Computed values

We ran the study of a defect (r²SCAN, along one configuration coordinate) on arsenic on the selenium site (As_Se) in dipotassium selenide in Pnma and found that its RT width of the acceptor PL band is 0.40 eV and its HR factor of the defect is 33.4.